Q: What does PET-OMat-S (machine-learned potential) give for orthorhombic Au$_3$Al [Immm]?
A: The formation energy is -0.3 eV per atom.

Q: What does DFT-HSE06 give for monoclinic CaIn$_2$O$_4$ [P2$_1$/m]?
A: The formation energy is -2.0 eV per atom.

Task: estimate the DFT (LDA) result for monoclinic In$_2$BiSbS$_4$ [P2/m].
Answer: formation energy -0.4 eV per atom

Task: estimate the r2SCAN+rVV10 result for In$_2$Te$_5$(I).
Answer: formation energy -0.3 eV per atom
In experiments on In2Te5 (phase not stated), the formation enthalpy is -175.3 kJ/mol (298.15 K).